First-principles data

With r2SCAN, of the electrons alone, at long wavelengths, we obtain for monoclinic O<sub>5</sub>SSi (C2/c, monoclinic) a linear birefringence of 0.069 and an index of refraction of 1.687. Calculations on Ca2Cu2Ga (Immm) with r²SCAN yield an E<sub>f</sub> of -0.30 eV/atom. With HSE, we obtain for rhombohedral O<sub>4</sub>Zn<sub>2</sub>Zr (R-3m, rhombohedral) a calculated lowest direct bandgap of 4.16 eV. Calculations on C15 NaPt2 (Fd-3m) with r²SCAN yield a ρ(300 K) for 8 nm × 8 nm wire from r2SCAN of 29.8 μΩ cm. Calculations on tetragonal Au<sub>2</sub>Ti (I4/mmm, tetragonal) with r²SCAN yield a maximum local magnetic moment of 0.66 Bohr magnetons, a saturation magnetisation μ_0M_s of 0.00 T, an absolute value of the spin polarization at E<sub>F</sub> of 0.0 % and an energy of the lowest non-ferromagnetic order relative to the ferromagnetic state of -19 meV per magnetic atom. With HSE, we obtain for rhombohedral sodium hexafluorophosphate (NaPF<sub>6</sub>) (R-3, rhombohedral) a calculated lowest direct bandgap of 10.21 eV. Calculations on chalcopyrite cadmium tin diarsenide with r²SCAN yield a magnetic moment of 0.00 Bohr magnetons per atom. Calculations on anti-PbCl2-type dicesium selenide with HSE06+D3 yield a magnetic moment of 0.00 Bohr magnetons per atom. With r²SCAN, we obtain for tetragonal F<sub>7</sub>LiSc<sub>2</sub> (P4/mbm, tetragonal) an atomic volume of 13.4 Å³/atom. Calculations on Hg3ZrTe2Br6 (R-3m) with r2SCAN+rVV10 yield a calculated density of 5.86 g/cm³, a signed distance to the hull of all other phases (positive above) of -18 meV atom⁻¹ and a cohesive energy of 2.76 eV/atom. Calculations on hexagonal disodium peroxide (Na<sub>2</sub>O<sub>2</sub>) (P-62m, hexagonal) with r²SCAN yield an average effective mass of the heavier carrier of 3.54 m_e and a ratio of the larger to the smaller of the average electron and hole effective masses of 4.78. Calculations on orthorhombic ClCuSe<sub>2</sub>Si (Pmn2<sub>1</sub>, orthorhombic) with r2SCAN+D4 yield an atomic volume of 23.1 Å³/atom. With r²SCAN, we obtain for Na3AgHf2O6 (C2/m) a calculated density of 6.93 g/cm³, a signed distance to the hull of all other phases (positive above) of 39 meV atom⁻¹ and a cohesive energy of 5.58 eV/atom. With r2SCAN+rVV10, we obtain for ThReN3 (R-3c) an atomic volume of 12.1 Å³/atom. With r²SCAN, we obtain for pyrochlore lutetium digermanate (Fd-3m, cubic) (remark: without LO-TO splitting) a highest optical phonon frequency at Γ of 784 cm^-1. Calculations on triclinic GePb<sub>3</sub>S<sub>4</sub> (P-1, triclinic) with r²SCAN yield a static k value of 39.1. Calculations on trigonal PbS<sub>19</sub>Sn<sub>2</sub>Zn<sub>19</sub> (P3m1, trigonal) (substrate: Si(111)) with r²SCAN yield an ε<sub>misfit</sub> on Si(111) (best simple lattice match) of 1.4 %, an in-plane strain for the best match to the Si(111) substrate without symmetry breaking of 1.4 %, a misfit strain ε on Si(111) (optimal simple match with symmetry preserved) of 1.4 % and a smallest commensurate supercell area on Si(111) with at most 2% strain of 13 Å². Calculations on tetragonal Po<sub>2</sub>Rb (I4/mmm, tetragonal) with r2SCAN+rVV10 yield an atomic volume of 43.9 Å³/atom. Calculations on NaSbSe2 (C2/c) with r2SCAN+rVV10 yield an atomic volume of 26.4 Å³/atom. With r²SCAN, we obtain for monoclinic Ba<sub>2</sub>LaO<sub>6</sub>Sb (C2/m, monoclinic) a calculated density of 6.49 g/cm³, a signed distance to the hull of all other phases (positive above) of -78 meV atom⁻¹ and a cohesive energy of 5.62 eV/atom. Calculations on monoclinic Ge<sub>3</sub>PbS<sub>4</sub> (Pm, monoclinic) with r2SCAN, averaged at 300 K yield a mean hole effective mass m<sub>h</sub>* of 0.64 m_e. With LDA against the same mixture, we obtain for monoclinic MoNbS<sub>2</sub>Se (P2<sub>1</sub>/m, monoclinic) (compare: mixture) a ΔE<sub>LDA</sub> vs. competing-phase mixture of 33 meV atom⁻¹. With r2SCAN, of the electrons alone, at long wavelengths, we obtain for orthorhombic K<sub>3</sub>Nb<sub>3</sub>O<sub>15</sub>W<sub>2</sub> (Cmm2, orthorhombic) an index of refraction of 2.240 and a linear birefringence of 0.189. With r²SCAN, we obtain for quartz-type aluminum orthoarsenate a calculated density of 3.34 g/cm³, a signed distance to the hull of all other phases (positive above) of -91 meV atom⁻¹ and a cohesive energy of 5.15 eV/atom. As measured, it has a density of 3.25 g/cm³. Calculations on cubic BiBr<sub>3</sub>Mg<sub>3</sub> (Pm-3m, cubic) with r2SCAN+rVV10 yield an atomic volume of 26.5 Å³/atom. With r²SCAN, we obtain for orthorhombic CGaY (Cmcm, orthorhombic) a calculated density of 5.90 g/cm³, a signed distance to the hull of all other phases (positive above) of 147 meV atom⁻¹, a cohesive energy of 5.30 eV/atom and a DOS at E<sub>F</sub> of 0.14 per eV per atom. Calculations on tetragonal BIrK (P4/nmm, tetragonal) (wavelength: 633, thickness: 10) with GGA-PBEsol yield a b* of -2, a C* value in CIELAB colour space of 5, a solar absorptance α<sub>s</sub> (flat surface) of 69 %, a visible light transmittance of a film 10 nm thick of 65 %, a bandwidth of hyperbolic dispersion of 0.05 eV and a reflectance contrast between polarisations at 633 nm of 11 points. Calculations on KSbS2 (C2/c) with r²SCAN yield an atomic volume of 29.9 Å³/atom. With r2SCAN, of the electrons alone, at long wavelengths, we obtain for γ-tellurium(IV) oxide an index of refraction of 2.135 and a linear birefringence of 0.113. Experimentally, TeO2 (P41212) has a refractive index of 2.37 (single crystal). Experimentally, TeO2 (tellurite, Pbca) has a size of the birefringence of 0.35 (single crystal, at 671 nm). With r2SCAN+rVV10, we obtain for hexagonal Br<sub>3</sub>O<sub>7</sub>Tl<sub>17</sub> (P6<sub>3</sub>/mmc, hexagonal) a DOS effective mass of electrons m<sub>de</sub> of 0.87 m_e, a minimum directional electron effective mass of 0.22 m_e, a maximum directional electron effective mass of 14.39 m_e, a splitting between the lowest and next conduction bands at the conduction band minimum of 0.00 eV, a DOS effective mass m<sub>d</sub>* for holes of 3.66 m_e and a m<sub>h</sub>* along the lightest direction of 0.57 m_e. Calculations on MoO3 (P31c) with r²SCAN yield a calculated density of 3.94 g/cm³, a signed distance to the hull of all other phases (positive above) of 11 meV atom⁻¹ and a cohesive energy of 5.60 eV/atom. Measurements on MoO3 (Pnma) find a density of 4.696 g/cm³ (299 K). Measurements on MoO3 (orthorhombic, Pnma) find a cohesive energy of 2136 kJ/mol (atomization energy at 0 K). With r²SCAN, we obtain for hexagonal GeTc<sub>7</sub> (P-6m2, hexagonal) a calculated density of 11.11 g/cm³, a cohesive energy of 5.97 eV/atom and a DOS at E<sub>F</sub> of 0.744 per eV per atom.